We ran r2SCAN+rVV10 on NaInPaBr6 in P-31c and found that its width of the fully spin-polarized energy window below the VBM is 0.87 eV and its spin splitting between the conduction band edges is 0.42 eV. We ran r²SCAN on Na3Y2MnS6 in C2/m and found that its width of the fully spin-polarized energy window below the VBM is 0.67 eV and its spin splitting between the conduction band edges is 1.54 eV. When C18H34MnN4O14 in #2 is calculated with r2SCAN+rVV10, the width of the fully spin-polarized energy window below the VBM is 1.63 eV and the spin splitting between the conduction band edges is 0.00 eV. When CrTaMoO6 in #15 is calculated with r2SCAN+U, the width of the fully spin-polarized energy window below the VBM is 1.65 eV and the spin splitting between the conduction band edges is 0.82 eV. We ran r2SCAN+U on NiAlCrO4 in #76 and found that its width of the fully spin-polarized energy window below the VBM is 0.71 eV and its spin splitting between the conduction band edges is 1.27 eV. When SrNiReO6 in #5 is calculated with r2SCAN+U, the width of the fully spin-polarized energy window below the VBM is 0.33 eV and the spin splitting between the conduction band edges is 0.79 eV. When KNa2Ni2O4 in #14 is calculated with r2SCAN+U, the width of the fully spin-polarized energy window below the VBM is 0.07 eV and the spin splitting between the conduction band edges is 0.34 eV. When Eu2Ta2O7Cl2 in #12 is calculated with r²SCAN, the width of the fully spin-polarized energy window below the VBM is 0.26 eV and the spin splitting between the conduction band edges is 3.05 eV.